According to RPBE, a regular Si-Si bond near the interface of SiO2 on Si0.75Ge0.25(001) strained to Si (1.5 Å into the Si0.75Ge0.25 from interface 1, total charge 0, reaction: Si-Si + HF → Si-F + H-Si) (remark: one path at one site in one model; not checked against measurements) has an activation barrier in the forward direction of 0.07 eV, a reverse activation energy of 1.64 eV and a reaction energy (negative = exothermic) of -1.57 eV.

According to RPBE, FeAl (iron monoaluminide) in Pm-3m, no. 221 (under uniaxial tension along [111], all other stress components relaxed) (remark: not checked against measurements; in r2SCAN an instability sets in before the peak) has an engineering strain at the peak of the tensile stress–strain curve of 25 %.

At the RPBE on r2SCAN geometries level, V migration by the vacancy mechanism in RuAl in Pm-3m (starting from V on Ru's site and a vacancy of Ru, whose lowest pair has V moved to Al's site) (remark: not checked against measurements; an upper bound; activation energies built on it missed their lab check) shows a 3D migration barrier of 2.02 eV and an E_saddle,max (solute hops) − E_min (solute–vacancy pair) of 1.75 eV.

According to PBEsol ΔSCF on r2SCAN+rVV10 geometries, a Si atom (in Cl5Si2; bonded to 2 Cl and Si, and to 2 O of the surface) of the adsorbed product of the step O-H* + Si2Cl6 → O-Si(SiCl3)Cl2* + HCl (SiCl3 = trichlorosilyl) on In2O3(111) (bixbyite, hydroxylated, bridging OH: 3.4 nm⁻²) (coverage = 0.56/nm2) (remark: its lab check passed, but had no case like this; the product may have lower forms) has a Si 2p3/2 binding energy (referenced to the vacuum level of the adsorbate-free surface, calibrated to one measured line) of 106.47 eV.

According to PBEsol on HSE06 geometries, N on O's site next to N on O's site in monoclinic ZrO2 in P21/c (charge +3, spin 1/2, on the O site with 3 Zr at a mean 2.09 Å and the O site with 3 Zr at a mean 2.09 Å, about C1 symmetry, nucleus: O with 4 Zr at 2.15 to 2.27 Å, 2.99 Å from the atom with the most spin) (remark: the sign means little, as η is near 1) has an e²qQ/h for ¹⁷O of -0.53 MHz.

At the transition-state theory on PBEsol with r2SCAN+rVV10's prefactor level, isolated F adatom on an h-BN monolayer (remark: the same calculation in r2SCAN+rVV10 missed its lab check on barriers) shows a per-path rate constant for hopping in the lowest-barrier direction at 25 °C of 2.1 s⁻¹, a per-path rate constant for hopping in the lowest-barrier direction at 100 °C of 900 s⁻¹, a per-path rate constant for hopping in the lowest-barrier direction at 250 °C of 950000 s⁻¹ and a per-path rate constant for hopping in the lowest-barrier direction at 400 °C of 4.6e+07 s⁻¹.

At the rev-vdW-DF2 level, the band of the antisymmetric deformation of CH3 bonded to C (the higher in wavenumber of 2 such; 2 modes per cell) at the reacting site after the step ZnEt2 → ZnEt* + Et* on pristine Mo(110) (1.1 nm² surface cell) (remark: such values missed their lab check in r2SCAN+rVV10; the product may have lower forms) shows an ω_harm (intensity-weighted mean) of 1435 1/cm.

According to RPBE, a phosphorus-for-selenium substitution (P(Se)) in 2H-tungsten diselenide (2H polytype, at the measured lattice, charge 0, C3v symmetry, local vibrational mode: the highest of 2, 2-fold degenerate) has a harmonic wavenumber of 354 1/cm.

At the r2SCAN + Landauer transport level, the (31-43) twin GB in TaN (WC prototype) (remark: this method missed its lab check on pure metals' clean boundaries; a lower structure may exist; sensitive to the cell, as the crystal has few channels) shows an areal resistance of 82.9 fΩ m², a mean electron reflectivity of 72.3 % and a Landauer conductance divided by cross-sectional area of 0.008724 ×10¹⁵ S/m².

According to PW6B95-D3(BJ)//ωB97X-D3(BJ), the homogeneous gas-phase protolytic reaction between BBr3 and H2O2 producing BBr2OOH and HBr (remark: the same calculation in ωB97M-V missed its lab check on activation energies) has a 298 K activation enthalpy for the singlet channel measured from the separated-reactant asymptote of 39.2 kJ mol⁻¹.

At the ωB97M-V with measured sublimation enthalpies and rev-vdW-DF2's formation energy of the solid level, the reaction 5 MoCl5(g) + 34/3 SiH3CH3(g) → Mo5Si3(s) + 25/3 SiCl3CH3(g) + 31/2 H2(g) + 3 CH4(g) (remark: this method missed its lab check) shows a change in enthalpy on reaction, ΔH, at 298 K of -31.97 eV.

According to r2SCAN with semicore states, a Zn atom (bonded to 4 O at 1.88 to 2.18 Å) in a-InZnO (In:Zn = 1:1) (sample 6, generated by quenching, no defect introduced) (remark: such values missed their lab check; a learned potential made the glass) has a zinc-67 quadrupolar coupling C_Q of 34.9 MHz.

At the r2SCAN ΔSCF level, an O atom (neighbours Zn at 1.94 Å (which has 4 O), In at 2.08 Å (6 O), In at 2.21 Å (6 O), In at 2.28 Å (6 O); 2.69 Å from the defect) at interstitial H (charge -1; as H on metal; nearest metals In at 1.8 Å, Zn at 2.0 Å, Ga at 2.7 Å, In at 2.8 Å and Zn at 2.9 Å) in amorphous 3:1:2 indium-gallium-zinc oxide (remark: not checked against measurements; a learned potential made the glass; usually not the lowest form at this charge; includes a lasting rearrangement of the glass; without the cell's charged background, about 0.2 eV higher per unit of positive charge) shows a ΔBE(O 1s) relative to the O mean in the defect-free film of -0.48 eV.

At the r2SCAN meta-GGA level, an O atom (bonded to 2 In and 1 Ga; 3.65 Å from the defect) at interstitial H (charge +1; as a hydroxyl; nearest metals Ga at 2.4 Å, Ga at 2.5 Å, Ga at 2.5 Å, Ga at 2.6 Å and In at 3.2 Å) in a-InGaO (In:Ga = 1:1) (remark: not checked against measurements; a learned potential made the glass; without the cell's charged background, about 0.2 eV higher per unit of positive charge; with the core hole its sign may differ) shows an initial-state O 1s binding energy relative to the average for oxygen in the defect-free film of 0.13 eV and an initial-state oxygen 1s core-electron binding energy minus that of the same atom without the defect of 0.13 eV.

According to r2SCAN+rVV10, the reaction O-H* + TiCl4 → O-TiCl3* + HCl (first ligand exchange) on hydroxylated bixbyite Y2O3(111) with 3.1×10¹⁴ cm⁻² bridging OH groups (1.94 nm² supercell) (remark: this method missed its lab check on barriers; a lower path may exist; other bonds change too) has an effective energy barrier including the desorption step (largest climb from any state to any later state) of 1.19 eV.

At the RPBE + harmonic transition-state theory on rescaled r2SCAN geometries and vibrations level, interstitial boron diffusion in Al1 Mo3 in Pm-3n, no. 223 (exposed to B2H6 and H2 at 1 bar each, extrapolated from infinite dilution, ignoring compound formation) (remark: not checked against measurements) shows a base-10 logarithm of the permeability in atoms per meter per second at 100 °C of -9.9, a base-10 logarithm of the permeability in atoms per meter per second at 400 °C of 6.9 and a base-10 logarithm of the permeability in atoms per meter per second at 800 °C of 14.8.